First-principles data

At the DFT-r2SCAN level, Sn<sub>4</sub>Pd<sub>4</sub>Sr<sub>3</sub> (C2/m) shows a visible light transmission (VLT) through a 10 nm film of 43 %. At the r2SCAN+rVV10 with HSE06 band edges level, a BiInO<sub>3</sub> (110)/CaSe (100) stack shows a band offset CBM(film) − CBM(substrate) of -0.36 eV. According to DFT-r2SCAN, BaRuIrO6 (P312) has a √⟨u_c²⟩ of O at 298 K of 0.106 angstrom and a u<sub>rms</sub>,⊥c(O, 298 K) of 0.096 angstrom. At the DFT-r2SCAN level, Cu<sub>3</sub>NaF<sub>8</sub> (C2/m) shows a magnetization M of 0.0 Bohr magnetons per atom. According to DFT-r2SCAN, the 197Au Mössbauer spectrum of AuIn (P63/mmc) has a Mössbauer quadrupole splitting of gold of -2.20 mm/s, an EFG V<sub>zz</sub> (Au) of -20.7 ×10²¹ V/m² and a η of the EFG at Au of 0.00. According to HSE06 with a spin-orbit shift, a bilayer with PbI<sub>2</sub> on top of PtTeS has a calculated E<sub>g</sub>(bottom layer) of 1.230 eV and a calculated E<sub>g</sub>(top layer) of 2.450 eV. According to HSE06 + SOC, valence-band holes in orthorhombic AlLuO<sub>3</sub> has a thermopower at 300 K for a doping level of 1e+18 cm⁻³ of 600 μV/K, a thermopower at 300 K for a doping level of 1e+19 cm⁻³ of 404 μV/K, a thermopower at 300 K for a doping level of 1e+20 cm⁻³ of 224 μV/K and a thermopower at 300 K for a doping level of 1e+21 cm⁻³ of 102 μV/K. At the DFT-r2SCAN level, the 197Au Mössbauer spectrum of Au<sub>2</sub>Ca<sub>3</sub>Ge<sub>4</sub> (C2/m) shows a Mössbauer quadrupole splitting of gold of 3.39 mm/s, an EFG V<sub>zz</sub> (Au) of 32.0 ×10²¹ V/m² and a η of the EFG at Au of 0.06. According to DFT-r2SCAN, Sr3Cu2O6 (I4/mmm) has an AFM ordering temperature (T<sub>N</sub>) of 122 K, a mean-field ordering temperature of 244 K and a spin wave (SW) bandwidth W<sub>SW</sub> of 116 meV. According to DFT-HSE06, NpNCl (R-3m) has a calculated smallest direct gap of 1.40 eV. According to r2SCAN with HSE06 band edges, the As<sub>Ge</sub> defect in Sr<sub>2</sub>GeO<sub>4</sub> (P2<sub>1</sub>/c) has a classical hole capture barrier (q = -1) of 0.35 eV. At the r2SCAN with HSE06 band edges level, the Ga<sub>i</sub> defect in luzonite Ga<sub>0.75</sub>Al<sub>0.25</sub>As (P-43m) (growth conditions giving the lowest defect formation energy) (remark: further charges may be stable) shows an E<sub>f</sub>(q = +3, E<sub>F</sub> = E<sub>VBM</sub>) of 1.31 eV. According to DFT-r2SCAN, the 197Au Mössbauer spectrum of AuCaSr<sub>2</sub> (Pnma) has a Mössbauer quadrupole splitting of gold of -1.52 mm/s, an EFG V<sub>zz</sub> (Au) of -13.1 ×10²¹ V/m² and a η of the EFG at Au of 0.76. At the DFT-r2SCAN level, SnSbBS4 (P21) (remark: signs depend on the cell's orientation) shows a SHG tensor component d<sub>22</sub> of 1.79 pm/V. According to DFT-r2SCAN, a CuTe contact on CdSe (10-10) has an interface energy E<sub>int</sub> of 0.37 J m-2. According to DFT-HSE06, F<sub>O</sub>-N<sub>O</sub> in α-quartz SiO<sub>2</sub> (P3<sub>2</sub>21) has an E<sub>b</sub> (positive = bound) for (F<sub>O</sub>-N<sub>O</sub>)<sup>2-</sup> from F<sub>O</sub><sup>-</sup> + N<sub>O</sub><sup>-</sup> of -0.65 eV. According to r2SCAN+rVV10, Ca<sub>6</sub>TeS<sub>4</sub> (Cmcm) has a hull distance of 83 meV per atom, an electronic density of states at the Fermi level N(E<sub>F</sub>) of 0.30 per eV per atom and a Sommerfeld parameter γ from the bare DOS at E<sub>F</sub> of 7.8 mJ/(mol K²). According to r2SCAN with HSE06 band edges, the W<sub>Sb</sub> defect in Ga<sub>3</sub>Sr<sub>3</sub>SbSi<sub>2</sub>O<sub>14</sub> (P321) (growth conditions giving the lowest defect formation energy) has an E<sub>f</sub>(q = +1, E<sub>F</sub> = E<sub>VBM</sub>) of -3.37 eV, an E<sub>f</sub>(q = 0, E<sub>F</sub> = E<sub>VBM</sub>) of 0.95 eV and an E<sub>f</sub>(q = -1, E<sub>F</sub> = E<sub>VBM</sub>) of 6.10 eV. According to r2SCAN+rVV10, Nd<sub>2</sub>Te<sub>5</sub> (Cmcm) has a visible light transmission (VLT) through a 10 nm film of 59 %. At the DFT-r2SCAN level, the 197Au Mössbauer spectrum of ZnAuFe (P4/nmm) shows a Mössbauer quadrupole splitting of gold of -0.29 mm/s, an EFG V<sub>zz</sub> (Au) of -2.71 ×10²¹ V/m² and a η of the EFG at Au of 0.00. According to r2SCAN+rVV10, PuHIBr (R3m) has an avg. Bader charge (Pu) of 1.77 e, an avg. Bader charge (H) of -0.58 e, an avg. Bader charge (I) of -0.55 e and an avg. Bader charge (Br) of -0.64 e. According to r2SCAN+U+rVV10 shifted to the HSE06 gap, Ti<sub>2</sub>TlCl<sub>6</sub> (C2/m) has a photovoltaic efficiency limit of a 0.5 μm film from direct optical transitions of 24.5 %. According to DFT-r2SCAN, AuRhTa<sub>2</sub> (P4/mmm) has a magnitude of C<sub>Q</sub>(Au) of 320 MHz and a max. NQR freq. (Au) of 160 MHz. According to DFT-r2SCAN, Zn<sub>4</sub>PtPd<sub>3</sub>La<sub>2</sub> (P-4m2) has an EFG V<sub>zz</sub> (Pt) of 10.5 ×10²¹ V/m² and a η of the EFG at Pt of 0.00. At the r2SCAN+rVV10 with dielectric-dependent hybrid r2SCAN band edges level, a ZnSnAs<sub>2</sub> (101)/AgInSe<sub>2</sub> (101) stack, coincidence cell 2 (remark: this method missed its lab check) shows a band offset VBM(film) − VBM(substrate) of 0.52 eV and a band offset CBM(film) − CBM(substrate) of 0.10 eV. According to HSE06 + SOC, negative charge carriers (e⁻) in Hf<sub>2</sub>Na<sub>5</sub>F<sub>13</sub> (C2/m) has a peak τ-scaled power factor σS²/τ at 300 K under the constraint abs(S) ≥ 100 μV K⁻¹ of 4.2 ×10¹⁰ W/(m K² s). According to DFT-r2SCAN, a NiGe contact on In<sub>2</sub>AsP (001) has an interface energy E<sub>int</sub> of 1.00 J m-2. According to r2SCAN + SOC, Sr3Ti2O5F4 (I4/mmm) has an intrinsic S at T = 900 K (DOS scattering model) of -367 μV/K. According to r2SCAN+rVV10, MgHgSe2 (Pmn21) has an EFG V<sub>zz</sub> (Hg) of -1.21 ×10²¹ V/m² and a η of the EFG at Hg of 0.73. According to DFT-r2SCAN, YNi4Au3O12 (Im-3) has a spin stiffness D of 663 meV Å² and a micromagnetic exchange constant of 5.2 pJ/m. According to DFT-r2SCAN, IrHfBa (P4/nmm) has an EFG V<sub>zz</sub> (Hf) of 15.4 ×10²¹ V/m². At the r2SCAN + SOC level, In<sub>2</sub>Co<sub>2</sub>Zr<sub>3</sub> (Cmmm) shows an anisotropy constant K of 0.30 MJ/m³ and a MAE of 0.12 meV per magnetic atom.